Calculated properties

The Zn-C pair ($\mathrm{Zn_{Al}}$–$\mathrm{C_{O}}$) in alpha-aluminum oxide (charge +2, C1 symmetry) was studied in PBEsol at r²SCAN's lattice, where its interatomic distance d_C–O from the defect C, averaged over 2 adjacent O atoms equals 1.427 Å.
Within DFT (r2SCAN), the La-C pair ($\mathrm{La_{Hf}}$–$\mathrm{C_{O}}$) in polar orthorhombic hafnia (Pca2$_{1}$) (charge +1, at a 4-fold site of O, C1 symmetry) is found to have an interatomic distance d_C–O from the defect C, averaged over 2 adjacent O atoms of 1.506 Å and a net integrated spin magnetization of 0 Bohr magnetons.
The C-Al pair ($\mathrm{C_{O}}$–$\mathrm{Al_{Zr}}$) in monoclinic zirconium dioxide (charge +1, at a 3-fold site of O, C1 symmetry) was studied in DFT (r2SCAN), where its interatomic distance d_C–O from the defect C, averaged over 2 adjacent O atoms equals 1.461 Å, its interatomic distance d_Al–O from the defect Al, averaged over 2 adjacent O atoms equals 1.868 Å and its net integrated spin magnetization equals 0 Bohr magnetons.